Computed values

Calculations on YAg₄Al₂ [I4/mmm] with r2SCAN meta-GGA yield a reflectance trough wavelength of 600 nm and a reflectivity at the dip of 50 %.
With r2SCAN meta-GGA, we obtain for RaZrN2 [P4/nmm] a radium electric field gradient (V_zz) of 24.2 ×10²¹ V/m², an electric field gradient asymmetry η at the radium nucleus of 0.00, a zirconium electric field gradient (V_zz) of 3.54 ×10²¹ V/m², an electric field gradient asymmetry η at the zirconium nucleus of 0.00, a magnitude of e²qQ/h at the Zr site of 15.0 MHz and a highest zero-field quadrupole resonance frequency of the Zr nuclei of 4.51 MHz.
With HSE06 hybrid DFT, we obtain for AsP₃ [R3m] a computed minimum vertical gap between the valence and conduction bands of 2.03 eV and a computed band gap with SOC of 0.65 eV.
Calculations on ordered PbZr₀.₇₅Ti₀.₂₅O₃ [P1] with r2SCAN meta-GGA yield a titanium electric field gradient (V_zz) of 2.03 ×10²¹ V/m², an electric field gradient asymmetry η at the titanium nucleus of 0.29, a magnitude of e²qQ/h at the Ti site of 12.1 MHz and a highest zero-field quadrupole resonance frequency of the Ti nuclei of 2.58 MHz.